Computed values

A W-on-Cr substitution in chromium nitride (I4/m) (site fraction 1/12) was studied in optB88-vdW (remark: doubtful: it includes the strain energy of another functional's geometry), where its substitution energy equals 0.67 eV.
A Ni-on-Pd substitution (site 2 of 3) in Hf4RhPd3 (Pm) (site fraction 1/12) was studied in r²SCAN+rVV10 (remark: doubtful: it includes the strain energy of another functional's geometry), where its substitution energy equals 0.52 eV.
A Bi-on-Se substitution (site 7 of 7) in Mg3Zn4Se7 (R3m) (site fraction 1/21) was studied in r²SCAN+D4, where its net spin moment of the cell equals 1 μB and its largest spin moment on one atom equals 0.330 μB.
Ni2InSnBi2 (P4_2/mcm) was studied in PET-OMat-S (machine-learned potential), where its elastic Debye temperature equals 162.2 K.
A (001)-oriented film of Y2Sb (~8 Å thick, outermost Y replaced by Lu) was studied in PBEsol, where its density of states within about 0.2 eV of the Fermi level equals 0.814 states/eV per atom.
Within r2SCAN, Pb2Si7C (Cm) is found to have a density of states within about 0.4 eV of the Fermi level of 0.149 states/eV per atom.
An In-on-Hg substitution in MnHgTe2 (R-3m) (site fraction 1/7) was studied in SOGGA (remark: doubtful: it includes the strain energy of another functional's geometry), where its substitution energy equals -0.05 eV.
Within HSE06, Sn7Ge9 (P1) is found to have a computed widest gap near the Fermi level of 0.214 eV and a computed gap between filled and empty levels of 0.214 eV.
Within PET-MAD-S 1.6 (machine-learned potential), a (100)-oriented Tl2CdGeS4 surface (I-42m) (7.7 Å thick film) is found to have a surface energy of 0.21 J/m².
ZrTi2Pt9 (P-3m1) was studied in WC (remark: doubtful: it includes the strain energy of another functional's geometry), where its energy of mixing from TiPt3 and ZrPt3 in the Pm-3m structure equals 9.669 meV/atom.
Within HSE06, a P-on-N substitution (site 5 of 8) in YSc3Al4N8 (Cm) (with 12.5% phosphorus) is found to have a mean distance from the doped site to its 6 nearest neighbours of 2.847 Å and a change in volume per atom of 28.06 %.
Within r2SCAN, a (10-10)-oriented dihafnium silicide surface (P-62m) (6.3 Å thick film) is found to have a surface energy of 2.35 J/m².